First-principles data

We ran r2SCAN on monoclinic Pd3Zn2O8 in C2/m and found that its calculated energy gap is 1.25 eV.
We ran r2SCAN on the V_Ge (q = 0) defect (site 4 of 10) in monoclinic Ge10SiC in Cm (36 atoms/cell) and found that its max. displacement of host atoms is 0.542 Å.
When trigonal Zr6Bi2As in P31m is calculated with r2SCAN, the N(E) within ~0.4 eV of E_F is 0.770 states/eV per atom.
When the In_Ti (q = 0) defect (6-fold site) in hexagonal Ti3InN2 in P63/mmc (48 atoms/cell) is calculated with vdW-DF2, the N(E) within ~0.4 eV of E_F is 0.572 states/eV per atom.